First-principles data

Formula & Space group & Functional & EFG tensor eigenvalue Vzz for Y [×10²¹ V/m²] & Y-site field-gradient asymmetry parameter & EFG tensor eigenvalue Vzz for Fe [×10²¹ V/m²] & Fe-site field-gradient asymmetry parameter & EFG tensor eigenvalue Vzz for Ru [×10²¹ V/m²] & Ru-site field-gradient asymmetry parameter \\
\hline
tetragonal YFeRuP2 & I-4m2 & r2SCAN & -3.50 & 0.00 & -1.87 & 0.00 & 1.17 & 0.00 \\